Simulation summary

CuSn$_{2}$GaO$_{4}$ [C2/m, No. 12], +2% uniaxial strain along [001] by HSE12s => calculated smallest valence-to-conduction band gap at the same k-point 2.518 eV, E$_{strain}$ 2.863 meV/atom, uniaxial tensile stress (negative in compression) 3.199 GPa
Pb$_{2}$Zn$_{3}$Se$_{4}$Te [R3m, No. 160] by vdW-DF-cx => calculated smallest valence-to-conduction band gap at the same k-point 0.765 eV